compound	case	method	remark	result
WOF<sub>4</sub> + HI → WOF<sub>3</sub>I + HF (gas-phase protonolysis)	-	CCSD(T)//ωB97X-D3(BJ)	the same calculation in ωB97M-V missed its lab check on transition metals' reaction enthalpies	H(products) − H(reactants) at 298 K 33.8 kJ mol⁻¹
gas-phase reaction HfCl4 + Si(OSiH3)3 → HfCl3 + SiCl(OSiH3)3	second reactant: a molecular model of an E′ centre, which is a threefold Si with an unpaired electron; surface modeled: silica	PBE0-D3(BJ)//ωB97X-D3(BJ)	not checked against measurements; strong spin-orbit coupling is left out	H(products) − H(reactants) at 298 K 3.9 kJ mol⁻¹
the gas-phase reaction CHCCHCCF2 → CHCCHCCF + F	-	r2SCAN+rVV10//PBE0-D3(BJ)	not checked against measurements	298 K enthalpy of reaction 449.0 kJ mol⁻¹
gas-phase reaction WF6 + cyclo[NHSiH2NHSiH2] → W(NHSiH2NHSiH2F)F5	second reactant: a molecular model of a silazane ring of two Si; surface modeled: silicon nitride	r2SCAN-D4//ωB97X-D3(BJ)	not checked against measurements; a structure keeps a stray imaginary mode	H(products) − H(reactants) at 298 K -132.6 kJ mol⁻¹
gas-phase reaction Ti(C5Me5)(NMe2)3 → Ti(C5Me5)H(NMe2)2 + MeN=CH2	-	ωB97M-V//PBE0-D3(BJ)	not checked against measurements	molar enthalpy of reaction, Δ_rH_m, at 298 K 154.1 kJ mol⁻¹; ΔG<sub>r</sub> at 298 K and 1 bar 99 kJ mol⁻¹; ΔG<sub>r</sub> at 500 K and 1 bar 60 kJ mol⁻¹; ΔG<sub>r</sub> at 700 K and 1 bar 23 kJ mol⁻¹
gas-phase reaction Nb((CH3)3CN)(N(CH3)2)3 → Nb(CH3C(CH3)N)(N(CH3)2)3 + CH3	-	ωB97M-V//PBE0-D3(BJ)	not checked against measurements	298 K enthalpy of reaction 275.8 kJ mol⁻¹
the gas-phase reaction HfCpCl3 + Si(O)(OSiH3)2 → Hf(OSi(OSiH3)2(cyclo[CHCHCHCHCH]))Cl3	second reactant: a molecular model of a silanone, which is an Si=O; surface modeled: silica	PBE0-D3(BJ)//ωB97X-D3(BJ)	not checked against measurements; the new group bends back onto the metal, which a surface may not allow	H(products) − H(reactants) at 298 K -228.3 kJ mol⁻¹
MoF<sub>6</sub> + (CH<sub>3</sub>)<sub>3</sub>CNH<sub>2</sub> → Mo((CH<sub>3</sub>)<sub>3</sub>CNH)F<sub>5</sub> + HF (protonolysis, gas phase)	-	ωB97M-V//ωB97X-D3(BJ)	this method missed its lab check on transition metals' reaction enthalpies	H(products) − H(reactants) at 298 K 5.7 kJ mol⁻¹; reaction Gibbs energy Δ<sub>r</sub>G at 100 °C and 1 bar 12.6 kJ mol⁻¹; reaction Gibbs energy Δ<sub>r</sub>G at 200 °C and 1 bar 14.9 kJ mol⁻¹; reaction Gibbs energy Δ<sub>r</sub>G at 300 °C and 1 bar 17.1 kJ mol⁻¹; reaction Gibbs energy Δ<sub>r</sub>G at 400 °C and 1 bar 19.2 kJ mol⁻¹
gas-phase reaction Sr(OiPr)2 → SrH(OiPr) + Me2CO	-	CCSD(T)//PBE0-D3(BJ)	not checked against measurements	molar enthalpy of reaction, Δ_rH_m, at 298 K 216.9 kJ mol⁻¹
vapor-phase conversion of MoO<sub>2</sub>Br<sub>2</sub> and SiH<sub>2</sub>I<sub>2</sub> into MoO<sub>2</sub>BrI and SiH<sub>2</sub>BrI by exchange of ligands	-	PBE0-D3(BJ)//ωB97X-D3(BJ)	not checked against measurements	H(products) − H(reactants) at 298 K -4.8 kJ mol⁻¹
MoCl<sub>5</sub> + HI → MoCl<sub>4</sub>I + HCl (gas-phase protonolysis)	-	r2SCAN-D4//ωB97X-D3(BJ)	the same calculation in ωB97M-V missed its lab check on transition metals' reaction enthalpies	H(products) − H(reactants) at 298 K -8.9 kJ mol⁻¹
gas-phase reaction Rh(C5Me5)(chd) + H2 → RhH(chd) + C5Me5H	chd: 1,3-cyclohexadiene	CCSD(T)//PBE0-D3(BJ)	not checked against measurements	molar enthalpy of reaction, Δ_rH_m, at 298 K 265.2 kJ mol⁻¹